Computed values

hybrid DFT (HSE06) gives ordered KMgP0.5Sb0.5 [#99] a theoretical E_g^dir of 1.928 eV.